1. Ti3Ru in Pm-3n: rMS-RPBEl average DOS within approximately ±0.2 eV of the Fermi level 1.414 states/eV per atom
2. rock salt PbTe in Fm-3m, ε_[110] = +2.25%, uniaxial: DFT (PBEsol) (remark: doubtful) average high-frequency dielectric constant 29.95, zero-frequency electronic refractive index (directional average) 5.472 [expt.: unstrained PbTe (Fm-3m): electronic permittivity 33 (approximate value); unstrained PbTe (rock-salt, Fm-3m): refractive index 5.65 (near infrared)]
3. Zr6PtSi2 in P-62m: DFT (PBEsol) minimum optical phonon frequency ω$_{min}$ at the Γ point (imaginary modes negative) 95.06 cm-1, 300 K lattice-scattering resistivity in the basal plane 116.0 μΩ-cm, phonon-limited resistivity along the c axis at 300 K 35.40 μΩ-cm, λ 0.548, electron MFP at 300 K 2.470 nm
4. W2RuAl in Cmmm: hybrid DFT (HSE06) average DOS within approximately ±0.2 eV of the Fermi level 0.569 states/eV per atom
5. manganese aluminum silicide MnAlSi in P4/nmm: hybrid DFT (HSE06) (remark: doubtful) V/N 15 Å^3/atom
6. rubidium scandium oxide RbScO$_{2}$ in P6$_{3}$/mmc, ε_[1-100] = +2%, uniaxial: PET-OMAD-S (machine-learned potential) (remark: without LO-TO splitting) highest-frequency Γ mode without LO–TO splitting 586 cm-1
7. Ga$_{3}$AlP$_{3}$N in Pmm2: M06-SX calculated energy band gap 0.7 eV
8. LiFeZrSnO6 in R3: G0W0+BSE (remark: not the ground state) lowest direct exciton binding energy 0.968 eV, photon energy of the first optically allowed exciton resonance 3.441 eV, BSE refractive index at 589 nm 2.140
9. ordered PbHf$_{0.5}$Ti$_{0.5}$O$_{3}$ in Imm2: SevenNet-l3i5+D3(BJ) (machine-learned potential) (remark: without LO-TO splitting) highest-frequency Γ mode without LO–TO splitting 771 cm-1
10. yttrium silver lead sulfide YAgPb$_{2}$S$_{4}$ in P2/m, in the unit cell of YAgSn$_{2}$S$_{4}$: DFT (r2SCAN) mean nearest-neighbour (NN) spacing 2.794 Å, mean Pb-site bond distance (CN = 6) 2.939 Å
11. ordered ZrCuGe$_{0.5}$Si$_{0.5}$As in P-4m2: WC average DOS within approximately ±0.2 eV of the Fermi level 0.176 states/eV per atom
12. NaIn3P2Se2 in P-4m2: MACE-MPA-0 (machine-learned potential) single-crystal elastic constant C44 2.21 GPa, Poisson's ratio (Voigt–Reuss–Hill average) 0.411, longitudinal wave velocity of the polycrystalline aggregate 3.380 km/s, shear sound speed (polycrystalline) 1.311 km/s, θ$_{D}$ from elastic constants 144.1 K
13. ThNBr in P4/nmm, -1% (001) biaxial strain: DFT-LDA (remark: doubtful: it relaxed to a cell whose proportions differ from the given one's by over 8%) V/N 20 Å^3/atom
14. L12 PdCu$_{3}$, under 3 GPa: DFT-LDA average DOS within approximately ±0.2 eV of the Fermi level 0.369 states/eV per atom, mean carrier speed at the Fermi energy 7.100 10⁵ m/s
15. LiInSe2 in I41/amd: DFT (r2SCAN) m$_{e}$* 0.45 m_0
16. Ta2ZrWC3 in R3m: SCAN (remark: doubtful: it includes the strain energy of another functional's geometry) ΔE$_{f}$ -0.5 eV per atom